With r²SCAN, we obtain for HfTiCN [R3m, #160] an absorption length at 30.4 nm (TDDFT) of 9.8 nm, an absorption length at 58.4 nm (TDDFT) of 6.4 nm, a reflectance at a wavelength of 30.4 nm from time-dependent density functional theory of 1.51 % and a reflectance at a wavelength of 58.4 nm from time-dependent density functional theory of 25.5 %.
With r²SCAN, we obtain for U3Ru4P4 [Immm, #71] an absorption length at 30.4 nm (TDDFT) of 17.5 nm, an absorption length at 58.4 nm (TDDFT) of 7.4 nm, a reflectance at a wavelength of 30.4 nm from time-dependent density functional theory of 1.61 % and a reflectance at a wavelength of 58.4 nm from time-dependent density functional theory of 17.5 %.
Calculations on ScAl2B6 [P6/mmm] with r²SCAN yield an absorption length at 30.4 nm (TDDFT) of 17.5 nm, an absorption length at 58.4 nm (TDDFT) of 12.3 nm, a reflectance at a wavelength of 30.4 nm from time-dependent density functional theory of 1.13 % and a reflectance at a wavelength of 58.4 nm from time-dependent density functional theory of 30.6 %.
With r²SCAN, we obtain for CaHgSn [P63mc] an absorption length at 30.4 nm (TDDFT) of 13.8 nm, an absorption length at 58.4 nm (TDDFT) of 41.4 nm, a reflectance at a wavelength of 30.4 nm from time-dependent density functional theory of 0.94 % and a reflectance at a wavelength of 58.4 nm from time-dependent density functional theory of 0.30 %.
With r²SCAN, we obtain for rutile (TiO2) an absorption length at 30.4 nm (TDDFT) of 11.5 nm, an absorption length at 58.4 nm (TDDFT) of 7.8 nm, a reflectance at a wavelength of 30.4 nm from time-dependent density functional theory of 1.1 % and a reflectance at a wavelength of 58.4 nm from time-dependent density functional theory of 8.1 %.
Calculations on Na2BaSi2O6 [P21, #4] with r²SCAN yield an absorption length at 30.4 nm (TDDFT) of 27.2 nm, an absorption length at 58.4 nm (TDDFT) of 7.6 nm, a reflectance at a wavelength of 30.4 nm from time-dependent density functional theory of 0.50 %, a reflectance at a wavelength of 58.4 nm from time-dependent density functional theory of 8.9 % and an α⁻¹(30.4 nm)/α⁻¹(58.4 nm) of 3.6.
Calculations on RhV2Se4 [C2/m] with r²SCAN yield an absorption length at 30.4 nm (TDDFT) of 44.5 nm, an absorption length at 58.4 nm (TDDFT) of 11.6 nm, a reflectance at a wavelength of 30.4 nm from time-dependent density functional theory of 0.20 % and a reflectance at a wavelength of 58.4 nm from time-dependent density functional theory of 18.1 %.
With r²SCAN, we obtain for Ni2In-type MnNiGe an absorption length at 30.4 nm (TDDFT) of 25.3 nm, an absorption length at 58.4 nm (TDDFT) of 11.3 nm, a reflectance at a wavelength of 30.4 nm from time-dependent density functional theory of 0.38 % and a reflectance at a wavelength of 58.4 nm from time-dependent density functional theory of 13.4 %.